First-principles data

When the gas-phase reaction AsH3 + HF → AsH2F + H2 is calculated with PBE0-D3(BJ) (remark: not checked against measurements; the barrier from the reactants' complex may be much higher), the Δ‡H (one step, 298 K, from separated reactants) is 215.3 kJ/mol and the activation entropy at 298 K and 1 bar for a single step, relative to separated reactants is -116 J/(mol K).
We ran r2SCAN-D4//ωB97X-D3(BJ) on Ga(CH₃)₃ + CH₃ → Ga(CH₂)(CH₃)₂ + CH₄ (abstraction, gas phase) (remark: the same calculation in ωB97M-V missed its lab check on activation energies) and found that its enthalpy of the doublet transition state relative to the separated reactants at 298 K is 32.5 kJ/mol.
When the gas-phase reaction Si(CH3)3(N(CH3)2) + SiH3OH → Si(CH3)3(OSiH3) + HN(CH3)2 (second reactant: a molecular model of a lone silanol, in its smallest model; surface modeled: silica) is calculated with ωB97M-V//ωB97X-D3(BJ) (remark: not checked against measurements), the enthalpy barrier at 298 K with respect to the free reactants on the singlet potential energy surface is 40.8 kJ/mol.
When the gas-phase reaction NHCHCHNH → NHCHCN + H2 is calculated with RPBE//PBE0-D3(BJ) (remark: the same calculation in ωB97M-V missed its lab check on main-group barriers), the Eyring activation enthalpy at 298 K (single step) is 362.8 kJ/mol.
We ran r2SCAN-D4//PBE0-D3(BJ) on the gas-phase reaction GaMe2(O2CH) → GaHMe2 + CO2 (remark: not checked against measurements) and found that its one-step enthalpy of the transition state relative to the reactants at 298 K is 133.1 kJ/mol.
We ran ωB97M-V//PBE0-D3(BJ) on the gas-phase reaction Te(OEt)2 + NH3 → Te(NH2)(OEt) + EtOH (remark: not checked against measurements; the barrier from the reactants' complex may be much higher) and found that its Δ‡H (one step, 298 K, from separated reactants) is 76.1 kJ/mol, its ΔG‡ (298 K, 1 bar), one step, relative to separated reactants is 121 kJ/mol, its ΔG‡ (500 K, 1 bar), one step, relative to separated reactants is 151 kJ/mol and its ΔG‡ (700 K, 1 bar), one step, relative to separated reactants is 182 kJ/mol.
When the gas-phase reaction SiCl(CH3)3 + HOSiH2OSiH2OH → Si(CH3)3(OSiH2OSiH2OH) + HCl (second reactant: a molecular model of a pair of neighbouring silanols; surface modeled: silica) is calculated with PW6B95-D3(BJ)//ωB97X-D3(BJ) (remark: not checked against measurements; a proton relay through the neighboring OH wasn't searched, and can be far lower), the enthalpy barrier at 298 K with respect to the free reactants on the singlet potential energy surface is 81.1 kJ/mol.
When the gas-phase reaction SiMe3(NC4H8) + NH3 → SiMe3(NH2) + pyrrolidine (NC4H8: pyrrolidino) is calculated with PBE0-D3(BJ) (remark: not checked against measurements; the barrier from the reactants' complex may be much higher), the Δ‡H (one step, 298 K, from separated reactants) is 121.3 kJ/mol and the activation entropy at 298 K and 1 bar for a single step, relative to separated reactants is -167 J/(mol K).
We ran PW6B95-D3(BJ)//ωB97X-D3(BJ) on the gas-phase reaction MoOF4 + Si(NH2)4 → Mo(NHSi(NH2)3)(OH)F4 (second reactant: a molecular model of an amino group; surface modeled: silicon nitride) (remark: not checked against measurements; another of the model's groups binds in the highest saddle, which may lie too low; part of the path wasn't followed, so the barrier may be higher) and found that its enthalpy barrier at 298 K with respect to the free reactants on the singlet potential energy surface is 76.7 kJ/mol.
When the gas-phase reaction MoO2Br2 + cyclo[OSiH2OSiH2OSiH2] → MoO2(OSiH2OSiH2OSiH2Br)Br (second reactant: a molecular model of a siloxane ring of three Si; surface modeled: silica) is calculated with PBE0-D3(BJ)//ωB97X-D3(BJ) (remark: not checked against measurements), the enthalpy barrier at 298 K with respect to the free reactants on the singlet potential energy surface is 79.9 kJ/mol.
We ran ωB97M-V//ωB97X-D3(BJ) on the gas-phase reaction HN(CH3)2 + cyclo[OSiH2OSiH2OSiH2OSiH2] → CH3N(CH3)SiH2OSiH2OSiH2OSiH2OH (second reactant: a molecular model of a siloxane ring of four Si; surface modeled: silica) (remark: not checked against measurements) and found that its enthalpy barrier at 298 K with respect to the free reactants on the singlet potential energy surface is 80.9 kJ/mol.
When the gas-phase reaction As(OEt)3 → As(OH)(OEt)2 + C2H4 is calculated with ωB97M(2)//PBE0-D3(BJ) (remark: not checked against measurements), the one-step enthalpy of the transition state relative to the reactants at 298 K is 248.0 kJ/mol.
When the gas-phase reaction between MoO₂I₂ and SiH₄ yielding the addition product MoO(SiH₃)(OH)I₂ is calculated with r2SCAN-D4//ωB97X-D3(BJ) (remark: not checked against measurements), the enthalpy barrier at 298 K with respect to the free reactants on the singlet potential energy surface is 168.5 kJ/mol.
When the gas-phase reaction PH3 + HF → PH2F + H2 is calculated with ωB97M(2)//PBE0-D3(BJ) (remark: not checked against measurements; the barrier from the reactants' complex may be much higher), the Δ‡H (one step, 298 K, from separated reactants) is 263.9 kJ/mol.
We ran ωB97M(2)//PBE0-D3(BJ) on the gas-phase reaction Al(CH3CH(CH2)CH3)2(Me-amd) → Al(CH3CH(CH2)CH2)(Me-amd) + CH3CH(CH3)CH3 (Me-amd: N,N'-dimethylacetamidinate) (remark: the same calculation in ωB97M-V missed its lab check on main-group barriers) and found that its Eyring activation enthalpy at 298 K (single step) is 247.0 kJ/mol.
We ran ωB97M(2)//PBE0-D3(BJ) on the gas-phase reaction TiH4 + NH3 → TiH3(NH2) + H2 (remark: not checked against measurements; the reactants first form a complex; the barrier from the reactants' complex may be much higher) and found that its Δ‡H (one step, 298 K, from separated reactants) is -37.0 kJ/mol.
We ran r2SCAN-D4//PBE0-D3(BJ) on the gas-phase reaction SiH2(NMe2)2 + H2O → SiH2(NMe2)(OH) + HNMe2 (remark: not checked against measurements; the barrier from the reactants' complex may be much higher) and found that its Δ‡H (one step, 298 K, from separated reactants) is 50.2 kJ/mol.
When the gas-phase reaction BH2(OiPr) → BH3 + Me2CO is calculated with ωB97M-V//PBE0-D3(BJ) (remark: not checked against measurements; the saddle lies below the separated products), the one-step enthalpy of the transition state relative to the reactants at 298 K is 182.5 kJ/mol, the one-step free-energy barrier, ΔG‡, at T = 298 K and p = 1 bar is 178 kJ/mol, the one-step free-energy barrier, ΔG‡, at T = 500 K and p = 1 bar is 174 kJ/mol and the one-step free-energy barrier, ΔG‡, at T = 700 K and p = 1 bar is 171 kJ/mol.
When the gas-phase reaction Al(iPr-amd)Cl2 → AlHCl2 + CH3CH(CH3)NC(CH3)NC(CH3)CH3 (iPr-amd: N,N'-diisopropylacetamidinate) is calculated with rev-vdW-DF2//PBE0-D3(BJ) (remark: the same calculation in ωB97M-V missed its lab check on main-group barriers; the saddle lies below the separated products; a bond opens before this saddle, over an unknown barrier), the Eyring activation enthalpy at 298 K (single step) is 161.1 kJ/mol.
We ran PBE0-D3(BJ) on the gas-phase reaction BiH2(OiPr) → BiH2(OH) + propene (remark: not checked against measurements) and found that its one-step enthalpy of the transition state relative to the reactants at 298 K is 232.7 kJ/mol and its entropy of activation at 298 K and 1 bar (one step) is 8 J/(mol K).
We ran CCSD(T)//ωB97X-D3(BJ) on the gas-phase reaction between WOCl₄ and SiH₂Cl₂ yielding the addition product W(SiH₂ClO)Cl₅ (remark: not checked against measurements; its basis overbinds saddles with such heavy atoms, so the barrier is probably too low) and found that its enthalpy barrier at 298 K with respect to the free reactants on the singlet potential energy surface is 94.8 kJ/mol.
We ran ωB97M-V//ωB97X-D3(BJ) on the gas-phase reaction Si(CH3)3(N(CH3)2) + HOSiH2OSiH2OH → Si(CH3)3(OSiH2OSiH2OH) + HN(CH3)2 (second reactant: a molecular model of a pair of neighbouring silanols; surface modeled: silica) (remark: not checked against measurements; a proton relay through the neighboring OH wasn't searched, and can be far lower; part of the path wasn't followed, so the barrier may be higher) and found that its enthalpy barrier at 298 K with respect to the free reactants on the singlet potential energy surface is 20.0 kJ/mol.
We ran CCSD(T)//ωB97X-D3(BJ) on the gas-phase reaction between MoOCl₄ and HI yielding the addition product Mo(OH)Cl₄I (remark: not checked against measurements; its basis overbinds saddles with such heavy atoms, so the barrier is probably too low) and found that its enthalpy barrier at 298 K with respect to the free reactants on the singlet potential energy surface is 108.6 kJ/mol.
When the gas-phase reaction Hf(MeCp)2(CH3)2 + SiH3NHSiH3 → Hf(N(SiH3)2)(MeCp)2(CH3) + CH4 (second reactant: a molecular model of an imide bridge; surface modeled: silicon nitride) is calculated with r2SCAN-D4//ωB97X-D3(BJ) (remark: not checked against measurements), the enthalpy barrier at 298 K with respect to the free reactants on the singlet potential energy surface is 49.3 kJ/mol.